{"formula": "InGaZnO4 quenched into the amorphous state at 270 K ps⁻¹", "case": "In atom (with a share of the trapped electrons; neighbours O at 2.22, 2.32 and 2.34 Å; nearest metal Zn at 2.77 Å; 4.44 Å from the defect) at interstitial H (charge -1; as a hydroxyl; nearest metals Ga at 2.4 Å, In at 2.5 Å, Zn at 2.5 Å, In at 2.8 Å and In at 2.8 Å)", "xc": "r²SCAN", "remark": "a learned potential made the glass; metals trap two of the electrons, and in HSE06 such forms are almost never as stable as charge +1; includes a lasting rearrangement of the glass", "increase in s-electron count within the atomic sphere relative to the same atom without the defect": 0.21}